Simulation summary

* α-alumina (space group R-3c), silver incorporated on the aluminum sublattice (AgAl), total magnetic moment 0 μB for q = +2 and 1 μB for q = +1: HISS (remark: such values missed their lab check) vertical emission energy if radiative (electron capture at charge +2) 7.14 eV, vertical photoionization energy (hole release from charge +2) 2.30 eV
* CCHC(CC)CC* dissociation into CCHCCC* and C2* on the Al/Ru-terminated RuAl(110) surface: RPBE//rev-vdW-DF2 activation barrier from the adsorbed reactant 1.16 eV
* amorphous SiO2 surface carrying 4.1 × 10¹⁴ OH/cm², band of the rock of CH3 bonded to O (mixed with the bend of OH bonded to Si; 7 modes per cell) at the reacting site before the step O-H* + O-Hf(OMe)3* → (O)2Hf(OMe)2* + MeOH (earlier: Hf(OMe)4 monomer binds at O-H and loses OMe as MeOH), cell area 1.5 nm²: r2SCAN+rVV10 (remark: one small patch, and a learned potential made the glass) share of the named motion in the band 79 %
* monoclinic hafnium oxide, hydrogen-calcium pair (H_i–Ca_Hf), charge 0, spin 1/2, about C1 symmetry, nucleus: H with 1 O at 0.99 Å, 1 Ca at 2.18 Å and 1 Hf at 2.43 Å, part of the defect, 2.99 Å from the atom with the most spin: HSE06 (remark: this charge is never the stable one) isotropic ¹H hyperfine coupling a -0.42 MHz, axial ¹H hyperfine coupling b (A∥ = a + 2b) 2.16 MHz, net spin on the atom (in its Voronoi cell) 0.000 electrons
* ordered Hf0.5Zr0.5O2 (space group Pc), hydrogen-lanthanum pair (H_i–La_Zr), polar orthorhombic phase, Hf and Zr in alternate (001) planes, charge +1, spin 1/2, about C1 symmetry, nucleus: Hf with 7 O at 2.02 to 2.34 Å, 2.08 Å from the atom with the most spin: r2SCAN on HSE06 geometries (remark: a lower, rearranged state exists; the isotropic part lacks core polarization) isotropic ¹⁷⁷Hf hyperfine coupling a -20.8 MHz, axial ¹⁷⁷Hf hyperfine coupling b (A∥ = a + 2b) -0.86 MHz
* adsorbate-free Ir(111), band of the C-H stretch of CH bonded to two C and Ir (the higher in wavenumber of 2 such; 4 modes per cell) at the reacting site before the step C5H5* + H* → CpH (earlier: CpH dissociates at a bond to H), cell area 1.0 nm²: PBEsol mean length of the stretching bonds 1.094 Å
* (CH3)3CNH2 adsorbed on the Rh(111) surface with 1.9 preadsorbed acetylacetonate ligands per nm², 1.57 nm² cell, acac: acetylacetonate: r2SCAN+rVV10//rev-vdW-DF2 (remark: the same calculation in rev-vdW-DF2 missed its lab check on clean surfaces; the slab's lower magnetic state isn't used) adsorption energy (negative if bound) -1.58 eV
* TaN(001)/a-HfO2/TaN(001) MIM structure with 4.8 added oxygen atoms per nm², N atom (bonded to 6 Ta at 2.17 to 2.30 Å; 3.1 Å from the defect's centre; 2.2 Å into the electrode from the electrode's other outer plane) at an N vacancy (4.4 Å into the electrode from the electrode's outer plane) in a stack: LAK ΔSCF on r2SCAN geometries (remark: atoms' shifts narrowly missed their lab check; one small model of the interface; the stack has a lower, rebuilt form) core-level N 1s binding energy (from the Fermi level, calibrated to one measured line) 398.03 eV, core-level N 1s binding-energy shift (relative to the mean line inside the electrode without the defect) 0.06 eV
* gaseous Bi(OtBu)3, name: tris(tert-butoxo)bismuth: G0W0@ωB97X-D3(BJ)//ωB97X-D3(BJ) (remark: not checked against measurements) binding energy of occupied level 8 (counted from the highest, with levels of like energy grouped) 12.5 eV, binding energy of occupied level 9 (counted from the highest, with levels of like energy grouped) 12.6 eV, binding energy of occupied level 10 (counted from the highest, with levels of like energy grouped) 12.9 eV, binding energy of occupied level 11 (counted from the highest, with levels of like energy grouped) 13.2 eV, binding energy of occupied level 12 (counted from the highest, with levels of like energy grouped) 13.5 eV, binding energy of occupied level 13 (counted from the highest, with levels of like energy grouped) 13.9 eV
* 4H-silicon carbide (space group P63mc), complex formed by vanadium incorporated on the silicon sublattice and chlorine incorporated on the carbon sublattice, 4H polytype, charge -1, spin 3/2, on the hexagonal site of C and the hexagonal site of Si, about Cs symmetry, nucleus: C with 3 Si at 1.83 to 1.84 Å and 1 V at 1.99 Å, 1.99 Å from the atom with the most spin, mean of 3 alike: DD-PBE0 on HSE06 geometries isotropic ¹³C hyperfine coupling a -8.20 MHz, axial ¹³C hyperfine coupling b (A∥ = a + 2b) -0.71 MHz, net spin on the atom (in its Voronoi cell) 0.003 electrons
* amorphous In-Zn-O with In:Zn = 1:5, O atom (of a hydroxyl; neighbours Zn at 1.99 Å (which has 4 O), Zn at 2.07 Å (4 O), In at 2.17 Å (5 O); H at 1.022 Å; 1.02 Å from the defect) at interstitial H (charge +1; as a hydroxyl; nearest metals Zn at 2.4 Å, Zn at 2.5 Å, Zn at 2.5 Å, Zn at 2.6 Å and In at 2.7 Å), 1 eV broadening applied, energy calibrant: measured ZnO peak: r2SCAN with half a core hole (remark: such values missed their lab check; a learned potential made the glass) onset of the O K-edge absorption (where the cross-section reaches 0.25 Mb) 532.88 eV, centroid of the O K-edge absorption (over 528 to 548 eV) 540.30 eV, peak energy of the O K-edge absorption (1st of 3 peaks) 535.3 eV, peak energy of the O K-edge absorption (2nd of 3 peaks) 541.7 eV, peak energy of the O K-edge absorption (3rd of 3 peaks) 544.7 eV
* beta-silicon nitride (space group P63/m), oxygen-phosphorus pair (O_i–P_Si), N↑ − N↓ equivalent to 1 μB at q = -2 and 0 μB at q = -3, higher-lying local minimum at q = -2: HSE06 (remark: it has rearranged away from the named sites; one charge is never the lowest (negative U)) mass-weighted displacement ΔQ between the charge states (-2/-3) 1.78 amu^½ Å, largest displacement of an atom between the charge states (-2/-3) 0.28 Å
* amorphous In-Ga oxide (In:Ga = 1:2), O atom (bonded to 2 In and 1 Ga; 2.78 Å from the defect) at an O vacancy (charge +2; the missing O was bonded to 3 In and 1 Ga; nearest metals Ga at 2.3 Å, In at 2.3 Å, In at 2.4 Å, In at 2.7 Å and Ga at 2.9 Å): LAK on r2SCAN geometries (remark: such values missed their lab check; a learned potential made the glass) quadrupole coupling C_Q of ¹⁷O 6.09 MHz
* amorphous Ga-Zn-O with Ga:Zn = 1:2, O atom (bonded to 1 Ga and 2 Zn; 3.88 Å from the defect) at an O vacancy holding one H (charge +1; as H on metal; the missing O was bonded to 1 Ga and 3 Zn; nearest metals Ga at 1.8 Å, Zn at 2.3 Å, Zn at 2.4 Å, Zn at 2.5 Å and Zn at 3.6 Å): HSE06 on r2SCAN geometries (remark: such values missed their lab check; a learned potential made the glass) quadrupole coupling C_Q of ¹⁷O 5.52 MHz
* free-standing (001) slab of polar orthorhombic (Pca21) ZrO2 with 6 cation layers, polar axis: c, cell: 1x2 (53 Å²), adsorbates per cell: 2 each of OH⁻ (positive face) and H⁺ (negative face), dopants per cell: 2 La on Zr sites (middle layers), O vacancies per cell: 1: PBEsol on r2SCAN+rVV10 geometries (remark: not checked against measurements; the doped film is only metastable; includes a rearrangement of a face) solution energy (taking up hexagonal La2O3 and giving off monoclinic ZrO2) -0.006 eV per La
* CaF2 (space group Fm-3m), Y on Ca's site next to a vacancy of F, in its lowest form at each charge: HSE06 (remark: not checked against measurements) relaxation volume (charge -1, Fermi level at the valence band top) 9.6 Å³, relaxation volume (charge -1, Fermi level at the conduction band bottom) -2.6 Å³
* H diffusion along the coincidence interface of Ir(111) with two sheets of graphene, matched at 13:16 surface cells, rotated by 13.9°, graphene strained by -0.5% and -0.5%: r2SCAN+rVV10 (remark: the same calculation in r2SCAN missed its lab check; an idealized interface) segregation energy from its most stable site in bulk Ir (negative if bound) -1.47 eV
* polar Pca2₁ phase of Hf0.5Zr0.5O2 with 3.12 cat.% Sc and H on 1.56% of anion sites, 0 GPa, one Zr16Hf15ScO63H quasirandom supercell, lowest of the unconstrained ferroelectric switching paths found, 32 formula units: r2SCAN (remark: not checked against measurements) switching barrier 58.3 meV per formula unit
* AlH3 adsorbed on the Al-terminated NiAl(100) surface: optB88-vdW//rev-vdW-DF2 (remark: the same calculation in rev-vdW-DF2 missed its lab check) adsorption energy (negative if bound) -2.82 eV, formation energy (against Al(s) and H2(g)) -1.61 eV
* Si dangling bond (backed by two N and one O) with the Si replaced by As, near the Si4O5N2/Si(001) interface, 1.9 Å deep in a-Si4O5N2, measured from interface 1: HSE06 (remark: one site in one model; one charge is only metastable; this method missed its lab check) transition level above valence band of Si (0/-1) 2.15 eV
* hydroxylated (001) surface of anatase TiO2 with 4.7 terminal OH groups per nm², N atom (in C7H20NSi, which has no bond to the surface; bonded to H, 2 C and Si; donating an H bond to O) of reacted SiMe3(NEt2) (turned into C7H20NSi (with H from the slab, with no bond to the surface)), areal coverage of 0.78 per square nanometer: HSE06 ΔSCF on r2SCAN+rVV10 geometries (remark: its lab check passed, but had no case like this; the real surface's full reconstruction is left out; other products may be lower) core-level N 1s binding energy (from the vacuum level of the adsorbate-free surface, calibrated to one measured line) 406.53 eV
* HF2⁻ attack on a SiF3-OSiH3 cluster representing SiO2 with Si–O bond rupture in aqueous medium, 1 M etchant, 6 more waters treated explicitly, associative channel, distinct from the lowest-lying path found: PBE0-D3(BJ)/SMD//B3LYP-D4 (remark: this method missed its lab check; rough, as a constrained structure stands in for a saddle) Gibbs energy barrier at 25 °C (largest rise from the reactants or any minimum reached first) 36.1 kJ/mol
* step CH3CH2OH* → CH2CH2OH* + H* on DMPD-precovered Ru(0001) (1.3 DMPD/nm²), 1.59 nm² cell, dmpd: 2,4-dimethylpentadienyl: RPBE//rev-vdW-DF2 (remark: not checked against measurements) reaction energy (each species adsorbed separately) 0.19 eV
* (2×1)-reconstructed Si0.5Ge0.5(100) surface with each dimer atom capped by a single H, band of the N-C stretch of CH3 bonded to N (mixed with the C-C stretch of CH3 bonded to C; 3 modes per cell) at the reacting site after the step Si-H* + Hf(NEtMe)4 → Si-Hf(NEtMe)3* + HNEtMe, cell area 1.2 nm²: PBEsol (remark: not checked against measurements; one random arrangement of the alloy; the product may have lower forms) infrared intensity (per cell, field normal to the surface) 11 km/mol
* B1 magnesium oxide, vacancy-fluorine pair (VMg–FO), charge +2, spin 3/2, about C2v symmetry, nucleus: Mg with 6 O at 2.00 to 2.25 Å, 2.25 Å from the atom with the most spin, mean of 2 alike: r2SCAN on HSE06 geometries (remark: HSE06, which gave the structure, may spread the hole too far) quadrupole coupling eQVzz/h of ²⁵Mg 4.19 MHz, net spin on the atom (in its Voronoi cell) 0.004 electrons
* the aqueous equilibrium [Ba(C2H7O7P2)(H2O)6]⁺ + H2O ⇌ [Ba(C2H6O7P2)(H2O)7] + H⁺, ligand, in any protonation state: 1-hydroxyethane-1,1-diphosphonate: LC-ωPBE-D3(BJ)/SMD//B3LYP-D4 with no outer waters and a literature proton hydration energy (remark: the same calculation in ωB97M-V/SMD missed its lab check; the method's mean absolute error on like measurements is 4.1 log units) pKa at 25 °C 4.8
* zinc-blende gallium arsenide (space group F-43m), vacancy-silicon pair (VAs–SiAs), charge +1, spin 1/2, about Cs symmetry, nucleus: As with 4 Ga at 2.45 to 2.48 Å, 2.45 Å from the atom with the most spin: PBEsol on HSE06 geometries (remark: this charge is never the stable one) quadrupole coupling eQVzz/h of ⁷⁵As 26.8 MHz, net spin on the atom (in its Voronoi cell) 0.035 electrons
* Ga2O3 glass, reaction Ga-O + HF → Ga-F + H-O of one molecule with one Ga-O bond, for cleavage of one 1.79 Å bond selected for a low transition-state energy, where the attacked Ga has 4 O neighbors and the departing O has 2 Ga neighbors, with an Ga–O–Ga angle of 103°: r2SCAN+rVV10 (remark: a learned potential made the glass) zero-point correction to the energy of the molecule beside the bond before it reacts (relative to the free gas and the empty glass) 0.07 eV
* gaseous TeH(SH), name: hydrido(sulfanyl)tellurium: binary-encounter-Bethe (BEB) theory on G0W0 levels//ωB97X-D3(BJ) (remark: not checked against measurements) electron-impact ionization rate coefficient (Maxwellian electrons, kT = 2 eV) 6.7e-16 m³/s, electron-impact ionization rate coefficient (Maxwellian electrons, kT = 3 eV) 4.4e-15 m³/s, electron-impact ionization rate coefficient (Maxwellian electrons, kT = 5 eV) 2.3e-14 m³/s, electron-impact ionization rate coefficient (Maxwellian electrons, kT = 10 eV) 9.5e-14 m³/s
* bare Mo(110), band of the antisymmetric Mo-O stretch of O bonded to C and three Mo (one mode per cell) at the reacting site before the step OMe* → H2C=O* + H* (earlier: OMe is adsorbed alone), 1.1 nm² cell: r2SCAN+rVV10 mean length of the stretching bonds 2.211 Å, Cartesian force constant between the bond's two atoms (along the bond) 4.2 eV/Å², share of the named motion in the band 70 %
* bare Al(111) substrate, ordered monolayer of the carboxylic acid C7H5F9O2 (R-COOH → RCOO* + ½ H2, R = 1H,1H,2H,2H-perfluorohexyl), 2.42 molecules per square nanometre, with 1 in the computational cell: r2SCAN+rVV10 on rev-vdW-DF2 geometries (remark: not checked against measurements) work function of the uncoated surface 4.16 eV
* ligand-exchange pathway from AlH(CH3)2 + BBr3 to AlH(CH3)Br + BBr2CH3 in the gas phase: PW6B95-D3(BJ)//ωB97X-D3(BJ) (remark: not checked against measurements) reaction enthalpy at 298 K -118.3 kJ/mol